{"formula": "NiSi thermal ALD recipe (substrate: Ni/Si-terminated NiSi(111), pulse order: Ni(acac)2, SiH4, H2)", "case": "doses: 10 Pa for 2 s then 100 Pa for 10 s then 100 Pa for 10 s, with 5 s purges, acac: acetylacetonate", "xc": "a mean-field microkinetic model on RPBE//rev-vdW-DF2 (worse than guessing on published processes)", "remark": "this model missed its lab check; growth from the precursor alone may be false; the model has no sink for the precursor's carbon, so any that stays limits growth; saturation is unsure, as dense layers rebuild the surface; no growth of NiSi; that may be false, as this functional puts deposition too far uphill; not yet steady", "net growth per cycle (GPC) of Ni at 200 °C [atoms/nm²]": 0.0090, "net growth per cycle (GPC) of Si at 200 °C [atoms/nm²]": 0.011, "net growth per cycle (GPC) of Ni at 300 °C [atoms/nm²]": 0.00, "net growth per cycle (GPC) of Si at 300 °C [atoms/nm²]": 0.044}
{"formula": "aqueous SiF3-OSi(OSiH3)3 + H3PO4 reaction (Si–O cleavage, SiO2 cluster model)", "case": "3 additional explicit water molecules, 1 M etchant, associative mechanism", "xc": "ωB97M-V/SMD//B3LYP-D4", "remark": "this method missed its lab check", "electronic energy of the post-reactive complex measured from the reactants at infinite separation [kJ mol⁻¹]": -52.2}
{"formula": "(N2)_i in a-GaZnO (Ga:Zn = 1:2)", "case": "site next to a void, relaxing at q = 0 to an N2 molecule with no N–metal bonds, Fermi level at the CBM, referenced to gas-phase N2", "xc": "HISS", "remark": "a learned potential made the glass; not checked against measurements; without dispersion; one site in one model", "E_form, charge state 0 [eV]": 0.10}
{"formula": "gas-phase ion-pair formation e⁻ + PPhCl2 → PCl2⁻ + Ph⁺ + e⁻", "xc": "ωB97M-V//ωB97X-D3(BJ)", "remark": "not checked against measurements", "reaction threshold energy from thermochemistry at 0 K [eV]": 9.91}
{"formula": "Si₂N dangling-bond center near the Si(001)–Si3N4 interface after H addition", "case": "distance from interface 1 into the amorphous Si3N4: 0.4 Å", "xc": "r2SCAN", "remark": "one site in one model; the defect moves or rebonds away from this site; a lower structure may be missing; not checked against measurements", "binding energy with respect to atomic H (positive = exothermic binding), q = 0 → 0 [eV]": 3.26, "BE relative to gas-phase atomic H (E_F − E_V = 0 in Si, positive = favorable binding) [eV]": 3.26, "H detachment energy to a free atom (electron chemical potential at Si midgap, positive if bound) [eV]": 3.22, "binding energy E_b with respect to a free H atom (E_F at the Si CBM, E_b > 0 if bound) [eV]": 2.84}
{"formula": "the gas-phase reaction TiCl3(NHEt) → TiCl3 + NHEt", "xc": "a collision-limit estimate on PBE0-D3(BJ)", "remark": "not checked against measurements", "maximum possible log10 k∞ at 200 °C, k∞ in s⁻¹": -15.0, "maximum possible log10 k∞ at 300 °C, k∞ in s⁻¹": -9.0, "maximum possible log10 k∞ at 400 °C, k∞ in s⁻¹": -4.9}
{"formula": "oxygen vacancy (V_O) in amorphous indium gallium zinc oxide with In:Ga:Zn = 3:1:1", "case": "structure 8, 168 atoms per cell, E_F = E_C, μ = ½E(O2)", "xc": "r2SCAN", "remark": "a learned potential made the glass; not checked against measurements", "defect formation energy at the lowest-energy site, q = +2 [eV]": 1.15, "defect formation energy at the lowest-energy site, q = 0 [eV]": 2.74}
{"formula": "electron-attachment-induced cleavage of vapor-phase TiCl(NH2)3 into neutral Ti(NH2)3 and the atomic chlorine anion", "xc": "r2SCAN-D4//ωB97X-D3(BJ)", "remark": "not checked against measurements", "reaction threshold energy from thermochemistry at 0 K [eV]": 1.16}
{"formula": "hexagonal GaN", "case": "substitutional Li impurity at the Ga site (Li_Ga)", "xc": "r2SCAN", "remark": "the spin is unsure", "number of unpaired electrons in the 0 charge state": 2, "number of unpaired electrons in the -1 charge state": 1, "number of unpaired electrons in the -2 charge state": 0.0}
{"formula": "amorphous InGaZnO4 generated with a cooling rate of 270 K/ps", "case": "O atom (bonded to 2 In and 1 Ga at 1.83 to 2.16 Å), quenched structure 2, no defects", "xc": "r2SCAN with semicore states", "remark": "such values missed their lab check; a learned potential made the glass", "¹⁷O quadrupolar coupling constant C_Q [MHz]": 3.94}
{"formula": "pristine (100) surface of TiN", "case": "WOCl4 adsorbed, at a gas pressure of 10 Pa, in a 1.16 nm² simulation cell", "xc": "transition-state theory on r2SCAN+rVV10", "remark": "not checked against measurements", "log10 of the equilibrium fractional coverage by the intact molecule at 250 °C, ignoring reactions": 0.0}
{"formula": "PdSi (amorphous)", "case": "melt-quenched, static structure", "xc": "r2SCAN + Kubo-Greenwood on PBEsol geometries", "remark": "this method missed its lab check on glasses; a learned potential made the glass", "residual resistivity [μΩ-cm]": 158}
{"formula": "H2S on p(2×2)-O/Ir(111), 0.25 ML O in fcc hollows", "case": "0.98 intact molecules per nm²", "xc": "vdW-DF2", "minimum S-Ir distance between adsorbate S and surface Ir [Å]": 2.46}
{"formula": "clean Cu(111)", "case": "C atom (in C5CrO5; bonded to O and Cr) of reacted Cr(CO)6 (split into C5CrO5 (on Cu) and CO (on Cu)), areal coverage of 1.14 per square nanometer", "xc": "RPBE ΔSCF on r2SCAN+rVV10 geometries", "remark": "not checked against measurements; other products may be lower; a charge-transfer final state, so the main line may lie higher", "C 1s CLS with the bare substrate's work function added, vs. gaseous Cr(CO)6 (C site bonded to O and Cr) [eV]": -2.69}
{"formula": "rocksalt-structured MgO", "case": "(001) film, +2% epitaxial strain, I4/mmm structure", "xc": "PBEsol", "remark": "not checked against measurements", "wavenumber of the lowest-lying optic mode at the Brillouin-zone centre (16-atom cell, no LO–TO splitting) [1/cm]": 242, "maximum zone-center optical frequency ω_max for the 16-atom cell excluding LO-TO splitting [1/cm]": 552}
{"formula": "O2 adsorbed on Rh(111) precovered with 2.0 CH2CHCH2 per nm²", "case": "1.01 nm² cell", "xc": "rev-vdW-DF2", "net charge of the adsorbed species by Bader analysis [e]": -0.81, "adsorption-induced work function shift Δφ [eV]": 0.23, "highest adsorbate normal-mode frequency (harmonic approximation) [1/cm]": 625}
{"formula": "the aqueous conversion of [Al(C2H5O7P2)(OH)(H2O)3]⁻ (octahedral, singlet, ligand bound by 2 phosphoryl O, protonated at alcohol O and phosphoryl O) to [Al(C2H6O7P2)(OH)2(H2O)2]⁻ (octahedral, singlet, ligand bound by 2 phosphoryl O, protonated at alcohol O and phosphoryl O ×2)", "case": "balanced by liquid water; ligand, in any protonation state: 1-hydroxyethane-1,1-diphosphonate", "xc": "LC-ωPBE-D3(BJ)/SMD//B3LYP-D4 with no outer waters", "remark": "not checked against measurements", "standard Gibbs energy difference (products − reactants) at 25 °C [kJ mol⁻¹]": 2.4}
{"formula": "pair of neutral B and Sr atoms in vacuum", "case": "pair energy minus the sum of the isolated-atom energies, lowest state found", "xc": "scalar-relativistic Hartree-Fock", "remark": "not checked against measurements", "interaction energy at a separation of 0.9 Å [eV]": 71.61, "interaction energy at a separation of 1 Å [eV]": 46.53, "interaction energy at a separation of 1.1 Å [eV]": 30.74, "interaction energy at a separation of 1.2 Å [eV]": 20.91, "interaction energy at a separation of 1.3 Å [eV]": 14.78, "interaction energy at a separation of 1.4 Å [eV]": 10.86}
{"formula": "charge-compensated Mo-doped monoclinic ZrO2 (P21/c) with Mo on 6.25% of the metal sites and metal vacancies on 3.12% of the metal sites", "case": "fully relaxed, single Zr29Mo2O64 SQS", "xc": "r2SCAN+rVV10", "mean BEC of Mo [e]": 6.28, "mean BEC of Zr [e]": 5.35, "mean BEC of O [e]": -2.62}
{"formula": "amorphous In-Ga-Zn oxide (In:Ga:Zn = 2:1:2)", "case": "O atom (neighbours Ga at 1.85 Å (which has 4 O), Zn at 1.92 Å (4 O), Zn at 2.15 Å (4 O), Zn at 2.19 Å (4 O); 3.6 Å from the defect) at an O vacancy holding one H (charge -1; as H on metal; the missing O was bonded to 1 In, 1 Ga and 1 Zn; nearest metals Ga at 1.8 Å, Zn at 2.0 Å, In at 2.5 Å, Zn at 3.0 Å and Zn at 3.3 Å)", "xc": "r2SCAN", "remark": "not checked against measurements; a learned potential made the glass; it may ionize in a larger cell; metals trap two of the electrons, and in HSE06 such forms are almost never as stable as charge +1; includes a lasting rearrangement of the glass; without the cell's charged background, about 0.2 eV higher per unit of positive charge; with the core hole its sign may differ", "initial-state ΔBE(O 1s) vs. the O mean in the defect-free film [eV]": 0.57, "initial-state O 1s core-level binding energy shift relative to the same atom in the defect-free structure [eV]": 0.72}
{"formula": "bare Ru(0001)", "case": "reaction Hf(NMe2)4 → Hf(NMe2)3* + NMe2* (Hf(NMe2)4 = tetrakis(dimethylamido)hafnium) at a full inhibitor layer of iodoethane (bound by EtI → C2H4* + I* + ½ H2; 2.5 per nm²), less one molecule per cell,, 1.57 nm² cell, gas at 10 Pa", "xc": "transition-state theory on r2SCAN+rVV10", "remark": "not checked against measurements; the inhibitors move aside, over an unknown barrier; the product can fall back, so it assumes a further step that takes 1 s; with estimated vibrations", "log₁₀ of the net reaction rate per surface site (s⁻¹) at 150 °C, side reactions ignored": -4.3, "log₁₀ of the net reaction rate per surface site (s⁻¹) at 250 °C, side reactions ignored": -7.3, "log₁₀ of the net reaction rate per surface site (s⁻¹) at 350 °C, side reactions ignored": -9.3}
{"formula": "amorphous ternary oxide containing indium and gallium in a mole ratio of 3 to 1", "case": "In atom (with a share of the trapped electrons; neighbours O at 2.11, 2.13, 2.23, 2.31 and 2.38 Å; nearest metal Ga at 2.78 Å; 1.95 Å from the defect) at an O vacancy (charge 0; the missing O was bonded to 2 In and 1 Ga; nearest metals Ga at 1.6 Å, In at 2.0 Å, In at 2.6 Å, In at 2.9 Å and In at 3.7 Å)", "xc": "HSE06 ΔSCF on r2SCAN geometries", "remark": "not checked against measurements; a learned potential made the glass", "indium 3d core-level binding energy minus its mean value in the film without defects [eV]": -0.37}
{"formula": "rhombohedral CaIr3Si7", "sg": "R-3c, no. 167", "case": "at the r2SCAN equilibrium geometry", "xc": "HSE06", "Sharvin conductance per unit area through the (0001) plane [×10¹⁵ S/m²]": 0.183, "Sharvin conductance per unit area through the (10-10) plane [×10¹⁵ S/m²]": 0.260, "Sharvin conductance per unit area through the (11-20) plane [×10¹⁵ S/m²]": 0.265, "Sharvin conductance per unit area through the (10-11) plane [×10¹⁵ S/m²]": 0.252}
{"formula": "gas-phase dissociative electron attachment e⁻ + PMe2(NHMe) → PMe(NHMe)⁻ + CH3", "xc": "CCSD(T)//ωB97X-D3(BJ)", "remark": "not checked against measurements", "reaction threshold energy from thermochemistry at 0 K [eV]": 2.49}
{"formula": "Si(100) (2×1) surface with two H per dimer, one on each dimer atom", "case": "reaction Si-H* + HfI4 → Si-HfI3* + HI (ligand exchange on a hydrogen-ended surface), A = 1.18 nm² per surface cell", "xc": "RPBE//r2SCAN+rVV10", "remark": "not checked against measurements", "adsorption energy prior to reaction, negative for binding [eV]": 0.37, "energy of reaction between isolated reactants and isolated products [eV]": 1.84, "reaction energy ΔE, separated reactants → adsorbed products (before desorption) [eV]": 2.28, "desorption energy of the gas-phase product [eV]": -0.44}
{"formula": "CNH adsorbed on Pt(111)", "xc": "RPBE//rev-vdW-DF2", "remark": "the same calculation in rev-vdW-DF2 missed its lab check", "E_form (ref. CH4(g), NH3(g), H2(g)) [eV]": 2.22}
{"formula": "SiOCH model surface of methylated a-SiO2 (2.8 Si-CH3/nm², 1.4 OH/nm²)", "case": "reaction tBuCOOH → C5H10O2(CH3)* (in which the surface's Si-C bond parts, with what it took from the surface in brackets; tBuCOOH = pivalic acid), A = 1.45 nm² per cell", "xc": "r2SCAN+rVV10", "remark": "one patch of a glass that a learned potential made; the slab may have a lower form", "r(O–Si) for the bond formed, product structure [Å]": 1.61, "length of the new C-C bond in the product [Å]": 1.51}
{"formula": "amorphous 1:1:4 indium-gallium-zinc oxide", "case": "Zn atom (neighbours O at 1.91, 1.93, 2.06, 2.24 and 2.25 Å; nearest metal Ga at 2.87 Å; 2.76 Å from the defect) at interstitial H (charge +1; as a hydroxyl; nearest metals Zn at 2.3 Å, Ga at 2.4 Å, Ga at 2.7 Å, Zn at 2.8 Å and Zn at 3.2 Å)", "xc": "HSE06 on r2SCAN geometries", "remark": "such values missed their lab check; a learned potential made the glass; includes a lasting rearrangement of the glass", "QCC C_Q for Zn-67 [MHz]": -32.2, "quadrupole asymmetry parameter η": 0.41}
{"formula": "AlN (wurtzite, P6_3mc)", "case": "(0001) film, +1% epitaxial strain", "xc": "r2SCAN+rVV10", "remark": "the same calculation in HSE06 missed its lab check", "calculated energy gap [eV]": 4.68}
{"formula": "Pbcn-phase HfO2 supercell with substitutional doping of 6.25 Al per 100 cations and 3.12 F per 100 anions", "case": "fully relaxed, single Hf30Al2O62F2 SQS", "xc": "r2SCAN+rVV10", "remark": "not checked against measurements", "relative energy with respect to the ferroelectric Pca2_1 phase [meV per formula unit]": 36.3}
{"formula": "electron-impact ion-pair formation from gas-phase CoOI giving CoI⁺ and O⁻", "xc": "CCSD(T)//ωB97X-D3(BJ)", "remark": "not checked against measurements", "reaction threshold energy from thermochemistry at 0 K [eV]": 11.27}
{"formula": "O on B's site beside Cl on N's site in free-standing monolayer h-BN", "xc": "rev-vdW-DF2", "remark": "the same atoms are lower as another defect; such values missed their lab check", "trap level E_t − E_v (1+/0) [eV]": 0.71, "(+1/0) charge transition level relative to the vacuum level [eV]": -5.26, "trap level E_t − E_v (0/1−) [eV]": 2.37, "(0/-1) charge transition level relative to the vacuum level [eV]": -3.61}